- TaNbW2Ru4Co8 [I4mm]: DFT (r2SCAN) atomic volume 12.5 Å³ per atom
- Sn3Se2S4, two-dimensional crystal: DFT (r2SCAN) ionization energy 6.81 eV
- Ni2AuAgSn4 [C2/m]: DFT (LDA) (remark: doubtful: it includes the strain energy of another functional's geometry) E_f -0.12 eV atom⁻¹
- Ti6IrPd [Pm-3], neutral palladium-on-titanium antisite defect, 32-atom host supercell: DFT (r2SCAN) average DOS within approximately ±0.4 eV of the Fermi level 1.178 states/eV per atom
- Ca4ZrPd5 [P4/mmm]: hybrid DFT (HSE06) (remark: doubtful: it includes the strain energy of another functional's geometry) E_f -0.76 eV atom⁻¹
- SrCaRhAgN [Pmmm]: DFT (PBEsol) polycrystalline shear wave velocity 2.591 km/s, Debye temperature ΘD from the average sound velocity 316.2 K
- CaIn2Ir4Sn4 [I-42m]: DFT (PBEsol) lowest ω_opt(Γ) (< 0 if imaginary) 64.71 cm⁻¹
- Ga2GeSe [I-42d], (110)-oriented surface, thickness t = 10.1 Å: vdW-DF-cx calculated min. direct gap 0.877 eV
- V3Ni5 [Pbam], vanadium-site iron (next to 8 Ni and 4 V), sublattice concentration 1/12: hybrid DFT (HSE06) (remark: doubtful: the average over energy may be far from the value at the Fermi level itself, and can even change the other way) average DOS within approximately ±0.4 eV of the Fermi level 0.586 states/eV per atom
- Ga4NPAs2 [Pmm2], nitrogen-site oxygen, sublattice concentration 1/4: hybrid DFT (HSE06) energy of substitution -2.18 eV
- Ti3ZnAl [Cmcm], (010) surface, 10.3 Å film: DFT (PBEsol) WF 4.49 eV
- trigonal BaSi2 [P-3m1], Ca substituting for Ba, 5.56% Ca: hybrid DFT (HSE06) average DOS within approximately ±0.4 eV of the Fermi level 0.207 states/eV per atom
- Sc2ZnN [Cmcm]: MACE-MPA-0 (machine-learned potential) (remark: without LO-TO splitting) ω_max(Γ) 385 cm⁻¹
- Tl2ZrSe3 [P2_1/m], (010)-oriented surface, thickness t = 8.0 Å: hybrid DFT (HSE06) ionization energy 5.80 eV
- TaPd9Sb2 [P4/mmm], neutral tantalum-on-antimony antisite defect, 24-atom host supercell: DFT (PBEsol) average DOS within approximately ±0.4 eV of the Fermi level 0.574 states/eV per atom
- SnGe2SiSe8 [P-4], neutral Si vacancy, 48-atom cell, from the pure elements: DFT (r2SCAN) formation enthalpy 3.93 eV
- fluorite-type CoSi2 [Fm-3m], Sn substituting for Co, 1 in 8: MACE-MPA-0 (machine-learned potential) energy of substitution 4.57 eV
- Mn2SnS4 [Cmmm], sulfur-site bromine (5-fold site), sublattice concentration 1/16: PBEsol+DMFT largest paramagnetic-state d-shell local moment at long times 4.796 Bohr magnetons, instantaneous d-shell moment (maximum over sites) 4.817 Bohr magnetons
- La3Rh2PtSn3 [P-62m], (10-10)-oriented surface, thickness t = 6.5 Å: vdW-DF2 average DOS within approximately ±0.2 eV of the Fermi level 0.725 states/eV per atom
- Ba5Co5O14 [P-3m1], oxygen-site fluorine (site 1 of 3), sublattice concentration 1/14: mBEEF total spin moment per cell 10 Bohr magnetons, largest local spin magnetic moment μ_spin 2.949 Bohr magnetons
- RbCuTe3 [C2/c]: optB88-vdW (remark: doubtful) average DOS within approximately ±0.2 eV of the Fermi level 0.303 states/eV per atom
- TaFePt2 [I4/mmm], (100)-oriented surface, thickness t = 5.7 Å: DFT (r2SCAN) WF 4.90 eV
- Fr4RbBr5 [Immm]: r2SCAN+rVV10 (remark: doubtful) orientationally averaged effective hole mass (harmonic average) 1.549 m_0
- hcp Co [P63/mmc]: DFT (r2SCAN) (remark: doubtful) total spin moment per cell 61.2 Bohr magnetons